crystal & space group & system & theory & remark & E$_{form}$ [eV] \\
\hline
InGa$_4$Al$_2$Sb$_7$ & No. 8 & neutral point defect V$_\text{Sb}$ (site 7 of 7), pure-element reservoirs, 42-atom supercell & WC & doubtful: it includes the strain energy of another functional's geometry & 2.54 \\
InAlGaN$_3$ & No. 25 & neutral point defect V$_\text{In}$ (site 2 of 2), pure-element reservoirs, 24-atom supercell & PBE & - & 5.32 \\
Sn7Si & P-43m & neutral Sn vacancy (next to 1 Si and 3 Sn), 32-atom cell, Sn-rich & SevenNet-0+D3(BJ) (machine-learned potential) & - & 0.90 \\
rhombohedral GeBiSbTe4 & R3m, no. 160 & Va_Sb (q = 0) defect, 28-atom cell, from the pure elements & PET-OMat-S (machine-learned potential) & doubtful: it includes the strain energy of another functional's geometry & 0.50 \\
Cu$_2$ZnPbS$_4$ & No. 82 & neutral point defect V$_\text{Zn}$, pure-element reservoirs, 32-atom supercell & SevenNet-l3i5 (machine-learned potential) & - & 2.60 \\
fcc lanthanum & - & neutral point defect O$_\text{i}$, pure-element reservoirs, 36-atom supercell & r2SCAN & - & -5.84 \\
ordered Sn$_{0.0625}$Ge$_{0.0625}$Si$_{0.875}$ & No. 111 & neutral point defect Ge$_\text{Si}$ (site 4 of 5), pure-element reservoirs, 32-atom supercell & LDA & doubtful: it includes the strain energy of another functional's geometry & -0.01 \\
ordered Hf$_{0.6}$Zr$_{0.4}$N & No. 12 & neutral point defect Hf$_\text{Zr}$, pure-element reservoirs, 30-atom supercell & PET-OMAD-S (machine-learned potential) & - & 0.10 \\
Ga3Al3N5P & P3m1 & neutral N interstitial, 36-atom cell, from the pure elements & PBEsol & - & -0.80 \\
ordered W$_{0.5}$Mo$_{0.5}$N & No. 25 & neutral point defect V$_\text{W}$, pure-element reservoirs, 32-atom supercell & MACE-MPA-0 (machine-learned potential) & - & 0.08 \\
TaMoS$_2$Se$_2$ & No. 187 & neutral point defect V$_\text{Mo}$, pure-element reservoirs, 24-atom supercell & LDA & doubtful: it includes the strain energy of another functional's geometry & 5.41 \\
Li6ZnCl8 & Fm-3m & neutral Cl vacancy (6-fold site), 30-atom cell, from the pure elements & PBE & doubtful: it includes the strain energy of another functional's geometry & 4.65 \\
YInN$_2$ & No. 166 & neutral point defect O$_\text{i}$, pure-element reservoirs, 28-atom supercell & PBEsol & - & 0.10 \\
Bi$_3$TeSe$_2$ & No. 156 & neutral point defect Se$_\text{Bi}$ (site 6 of 6), pure-element reservoirs, 36-atom supercell & LDA & - & 1.83 \\
GaB$_5$As$_6$ & No. 25 & neutral point defect B$_\text{As}$ (site 3 of 4), pure-element reservoirs, 24-atom supercell & LDA & doubtful & 2.49 \\
GaB$_5$N$_5$P & No. 156 & neutral point defect V$_\text{B}$ (site 1 of 5), pure-element reservoirs, 48-atom supercell & PBE & - & -0.11 \\
stannite-type Cu$_2$HgGeS$_4$ & - & neutral point defect Ge$_\text{Hg}$, in-plane strain: +1.5% biaxial, plane: (001), cell size: 32 atoms, μ$_i$ = μ$_i$(pure element) & r2SCAN & doubtful: it includes the strain energy of another functional's geometry & 0.85 \\
Ge3N4 & P31c & neutral H interstitial, 28-atom cell, N-rich & PBE+D3(BJ) & doubtful: it includes the strain energy of another functional's geometry & 1.34 \\
PbSnSSe & No. 160 & neutral point defect Se$_\text{i}$, pure-element reservoirs, 28-atom supercell & PBE & doubtful & 1.63 \\
LiBaF3 & Pm-3m & neutral F interstitial, 40-atom cell, from the pure elements & AM05 & doubtful: it includes the strain energy of another functional's geometry & 1.28 \\
MgPbSeTe & R3m & neutral Cu interstitial, 28-atom cell, from the pure elements & PW91 & doubtful: it includes the strain energy of another functional's geometry & 1.26 \\
inverse Heusler Mn2RuSi & F-43m & neutral Si vacancy, 32-atom cell, from the pure elements & MACE-MPA-0 (machine-learned potential) & - & 3.15 \\
TiMoS$_2$Se$_2$ & No. 156 & neutral point defect Se$_\text{S}$ (next to 3 Ti), pure-element reservoirs, 24-atom supercell & LDA & doubtful: it includes the strain energy of another functional's geometry & 0.69 \\
KCo$_2$In$_9$ & No. 191 & neutral point defect V$_\text{In}$ (2-fold site), pure-element reservoirs, 24-atom supercell & PBEsol & doubtful: it includes the strain energy of another functional's geometry & 1.97 \\